When aqueous [Fe(C3H4N2)(H2O)5]³⁺ (octahedral, sextet, ligand bound by 1 ring N, protonated at ring N; ligand, in any protonation state: imidazole) is calculated with ωB97M-V/SMD//B3LYP-D4 with 12 explicit outer waters, the total outer-water charge (IAO) is 0.86 e.

When [Fe(C2H5O7P2)(OH)(H2O)3]− in water (octahedral, sextet, ligand bound by 2 phosphoryl O, protonated at alcohol O and phosphoryl O; ligand, in any protonation state: 1-hydroxyethane-1,1-diphosphonate) is calculated with ωB97M-V/SMD//B3LYP-D4 with 12 explicit outer waters, the total outer-water charge (IAO) is -0.29 e.

We ran ωB97M-V/SMD//B3LYP-D4 with 12 explicit outer waters on [Pb(C6H4N3)(H2O)4]⁺(aq) (square pyramidal, singlet, ligand bound by 1 ring N; ligand, in any protonation state: benzotriazole) (remark: a structure keeps a stray imaginary mode) and found that its total outer-water charge (IAO) is 0.11 e.

We ran ωB97M-V/SMD//B3LYP-D4 with 12 explicit outer waters on the [Fe(C6H5N3)(OH)(H2O)4]²⁺ complex in water (octahedral, sextet, ligand bound by 1 ring N, protonated at ring N; ligand, in any protonation state: benzotriazole) (remark: a structure keeps a stray imaginary mode) and found that its total outer-water charge (IAO) is 0.62 e.

When [In(C2H6O7P2)(OH)(H2O)3] (solvent: water) (octahedral, singlet, ligand bound by 2 phosphoryl O, protonated at alcohol O and phosphoryl O ×2; ligand, in any protonation state: 1-hydroxyethane-1,1-diphosphonate) is calculated with ωB97M-V/SMD//B3LYP-D4 with 12 explicit outer waters, the total outer-water charge (IAO) is 0.29 e.

We ran ωB97M-V/SMD//B3LYP-D4 with 12 explicit outer waters on aqueous [Cu(C3H3O4)(H2O)2] (T-shaped, singlet, ligand bound by 1 carboxyl O, protonated at carboxyl O; ligand, in any protonation state: malonate) and found that its total outer-water charge (IAO) is 0.01 e.

We ran ωB97M-V/SMD//B3LYP-D4 with 12 explicit outer waters on aqueous [Zn(P2O7)(H2O)4]²⁻ (octahedral, singlet, ligand bound by 2 phosphoryl O; ligand, in any protonation state: pyrophosphate) and found that its total outer-water charge (IAO) is -0.47 e.

When the SnF5(OH)²⁻ ion in water solution (oct., spin mult. 1) is calculated with ωB97M-V/SMD//B3LYP-D4 with 12 explicit outer waters, the total outer-water charge (IAO) is -0.36 e.